crystal  space group  case  method  remark  result
B19 MoPt  -  -0.5% [001] uniaxial strain  LDA (VWN)  -  electronic DOS in a window of about ±0.2 eV centered on the Fermi energy 0.758 states/eV per atom; mean carrier speed at the Fermi energy 3.644 10⁵ m/s
KNa2As  Pmmn  -  HSE03  doubtful  hole eff. mass (directional harmonic avg.) 0.275 m_0
Hf2GeN  P6_3/mmc  -  DFT (PBEsol)  -  cell volume per atom 15 Å3/atom
Si2CGe  P6_3mc  biaxially strained by -2.25% in the (0001) plane  DFT (r2SCAN)  -  electronic DOS in a window of about ±0.2 eV centered on the Fermi energy 0.190 states/eV per atom; strain energy per atom 11.28 meV/atom; mean in-plane stress (negative in compression) -5.632 GPa